DFT results

Crystal, Symmetry, Case, Theory, Remark, Result, experiment
CoAg2Cu2, "Fmmm, No. 69", -, PBEsol+SOC, -, magnetic moment 0.31 μB/atom, -
Y9In3N2, "P-3m1, No. 164", "O dopant on a N site (ON), site fraction 1/4", SevenNet-0 (machine-learned potential), -, substitution energy -1.95 eV, -
La3IrPd2Sn3, P-62m, "(10-10) surface, 13.1 Å film", BEEF-vdW, doubtful: it includes the strain energy of another functional's geometry, surface energy 1.03 J/m2, -
Zn5Se3Te2, R3m, "(11-20) surface, 4.1 Å film", HSE06, -, electron affinity 2.89 eV, -
Cs4ClI3, "Cmmm, No. 65", "neutral Cl interstitial (Cl(i)), 32 atoms per supercell", r2SCAN, -, net spin moment of the cell 1 μB; largest spin moment on one atom 0.421 μB, -
Sc4AsS3, "I4/mmm, No. 139", -, WC, -, density of states within about 0.2 eV of the Fermi level 0.482 states/eV per atom, -
SrCa4Mg, -, "(110) thin film, slab thickness of about 8 Å, surface indexed in the ordered cell", AM05, -, density of states within about 0.2 eV of the Fermi level 1.210 states/eV per atom, -
Au4Ag3In2, -, "(001) film, about 8 Å thick (on the ordered crystal's own axes)", HSE06, -, computed band gap 0.00 eV, -
LaLuO3, P63/mmc, "neutral O vacancy (4-fold site), 30-atom cell, from the pure elements", HSE06, doubtful: it includes the strain energy of another functional's geometry, formation energy 6.76 eV, -
Mg4TeS3O16, "P-43m, No. 215", -, r2SCAN, -, formation energy -1.96 eV/atom, -
Ag2Zn2Sn, P4/mbm, -, r2SCAN, -, volume 18.2 Å³/atom, -
Pt4ZnAl3 (100), "I4/mmm, No. 139", 4.0 Å thin film, PBEsol, -, surface energy 1.77 J/m2, -
La2Se3, "P21/m, No. 11", "As dopant on a Se site (AsSe) (4-fold site), site fraction 1/24", HSE06, -, computed widest gap near the Fermi level 0.981 eV; computed gap between filled and empty levels 0.981 eV; net spin moment of the cell 1 μB; largest spin moment on one atom 0.442 μB, undoped La2Se3 (I-43d): band gap = 2.3 eV
In7FeSe8, "Cm, No. 8", far configuration, LDA, doubtful: it includes the strain energy of another functional's geometry, interaction energy of the pair (negative for attraction) -0.365 eV, -
MoCoNi (11-20), "P3m1, No. 156", 5.2 Å thin film, TM, -, work function 4.32 eV, -
Cs2AlHF4, "P4/mmm, No. 123", -, PBEsol, -, elastic constant C44 17.02 GPa; highest zone-centre vibration of the computed cell 1277 cm⁻¹; energy of mixing from Cs2AlF5 and Cs2AlH5 in the P4/mmm structure 20.18 meV/atom; Poisson's ratio (Hill average) 0.251; longitudinal speed of sound in a polycrystal 3.457 km/s; transverse speed of sound in a polycrystal 1.993 km/s, -